Simulation summary

[r2SCAN ΔSCF on r2SCAN+rVV10 geometries] clean W(110) surface, surface W atom (bonded to 10 W, and to N of the adsorbate; 0.1 Å above the adsorbate-free surface's top heavy atom; one of 2 alike) beside the adsorbed product of the step SiH3(NiPr2) → SiH3* + NiPr2*, adsorbate coverage of 0.88 per nm² (remark: its lab check passed, but had no case like this; the product may have lower forms): core-level W 4f7/2 binding energy (from the Fermi level, calibrated to one measured line) = 31.24 eV, core-level W 4f7/2 binding-energy shift (relative to the substrate's own line) = -0.15 eV, initial-state part of the W 4f7/2 shift (relative to the substrate's own line) = 0.00 eV, final-state (screening) part of the W 4f7/2 shift (relative to the substrate's own line) = -0.15 eV